Computed values

N on S's site in CdGa4As4S in R3m was studied in r2SCAN with HSE06 band edges, where its transition level ε(0/1−) measured from the VBM equals 0.04 eV and its transition level ε(0/1−) measured down from the CBM equals 1.20 eV. Within HSE06, the (100) face of InOF-1 (C₁₆H₈In₂O₁₀) (outermost layer H (out of In₂H), subsurface a half-occupied layer of H₂O₄, 2 O, 2 In (out of In₂H) and 2 C, from the bulk band edges) is found to have an EA of 2.66 eV. Within r²SCAN, the TbNi₄Au(111) surface in F4̄3m, cubic (outermost layer Au, subsurface Ni and, on the other side, outermost layer 3 Ni, subsurface Tb) is found to have an avg. surface energy γs of 1.82 J m-2 and an average of the principal surface stresses (mean of both faces, tension positive) of 0.8 N/m. A native oxygen interstitial in YSc₃O₆ in Ia3̄, cubic was studied in HSE06, where its zero-phonon line for electron capture in charge state +1 equals 4.57 eV, its Franck–Condon shift for electron capture at charge +1 equals 1.37 eV, its average phonon energy ⟨ħω⟩ for electron trapping at a defect of charge +1 equals 101 meV, its Huang–Rhys factor (lower bound) for electron capture in the +1 charge state equals 13.5, its classical energy barrier to non-radiative electron capture by the defect in charge state +1 equals 1.86 eV and its PL peak position for radiative electron capture by the +1 charge state equals 3.20 eV. Within r2SCAN with HSE06 band edges, tin-site iron in In₂SnO₅ in Cmcm, orthorhombic (remark: further charges may be stable) is found to have a N_unpaired (q = +1) of 3, a N_unpaired (q = 0) of 4 and a N_unpaired (q = -1) of 5. Within HSE06, the (11-20) surface of Lu3AlO6 in R-3 (ending in half a plane of O over O and 2 Lu, from the bulk band edges) is found to have an EA of 0.36 eV. Within r2SCAN+rVV10, the In₂Se(010) surface in Pnnm, orthorhombic (outermost layer In, subsurface Se) is found to have an In surface-atom displacement along the outward normal, referenced to the slab center of 0.16 Å. A random substitutional alloy of FeₓLa₁₋ₓPd₃ (x = 0.5) in Pm3̄m, cubic was studied in r²SCAN, where its alloy mixing energy E_mix equals 53.1 meV/atom, its interaction parameter Ω equals 0.849 eV per shared site, its total spin moment per atom equals 0.54 Bohr magnetons per atom, its mass per unit volume equals 10.47 g cm⁻³ and its relative volume of mixing ΔV_mix/V_Vegard equals 0.9 %. the BaPtAuAl₅(001) surface in Imm2, orthorhombic (outermost layer BaAl, subsurface 2 Al and Pt) was studied in r²SCAN, where its WF equals 2.97 eV. An isolated Co impurity in tetragonal Fe₂B was studied in r²SCAN (remark: it replaces Fe; with a chemical potential of -0.19 eV for the replaced atom), where its E_sol relative to the pure solute element equals -0.14 eV. Co on Ti's site in tetragonal PbTiO3 in P4mm (in the growth that favours it most) was studied in r2SCAN with HSE06 band edges, where its defect formation energy at mid-gap equals 0.16 eV. Within r²SCAN, the gallium–sulfur anti-site defect pair in Ga₂S₃ in Imm2, orthorhombic (charge: 0) (remark: ends as another defect, in which an exchanged atom lies far from the site that it was given) is found to have a total energy change on exchanging the positions of two nearby atoms of 4.26 eV. Within r2SCAN with HSE06 band edges, C on P's site in RuP3 in P-1 (site 2i at 0.16 0.78 0.34, in the growth that favours it most) is found to have a defect formation energy at mid-gap of 1.86 eV. Oxygen-site nitrogen in SrZr(PO₄)₂ in P1̄, triclinic (site multiplicity 2, Wyckoff letter i, coordinates 0.19, 0.42, 0.97) was studied in r2SCAN with HSE06 band edges, where its N_unpaired (q = +3) equals 0.00, its N_unpaired (q = +2) equals 1, its N_unpaired (q = +1) equals 0.00, its N_unpaired (q = 0) equals 1 and its N_unpaired (q = -1) equals 0.00. Within r²SCAN, the CaAgAu₂Ga₂(101̄0) surface in P3̄m1, trigonal (outermost layer a half-occupied layer of CaAg, subsurface AuGa) is found to have a surface energy of 1.10 J m-2. Within r2SCAN+rVV10, the BaAl₂Te₄(110) surface in P4/nbm, tetragonal (outermost layer a half-occupied layer of Ba, subsurface Te, from the bulk band edges) is found to have an ionisation energy of 4.06 eV.